Computed values

LiTi2Ir3 (space group P4/mmm) / r²SCAN / modulus of rigidity (G) 79 GPa / modulus of elasticity 209 GPa
K3Ge(OH)S3·H2O (space group P-1) / r²SCAN+rVV10 / modulus of rigidity (G) 12 GPa / modulus of elasticity 30 GPa
Er₂CuAl (space group #225) / r²SCAN+rVV10 / modulus of rigidity (G) 37 GPa / modulus of elasticity 95 GPa
Mn₂Co₃Al (space group #65) / r²SCAN / modulus of rigidity (G) 124 GPa / modulus of elasticity 308 GPa